Simulation summary

Sc2IrPt2Ge2 in Pbam, NSP calculation by r²SCAN → density 11.66 g/cm³, cohesive energy 5.95 eV/atom, states at Fermi level 0.28 per eV per atom
Rb2PdTeO5 in Imma by r²SCAN → net moment 0.00 μB per atom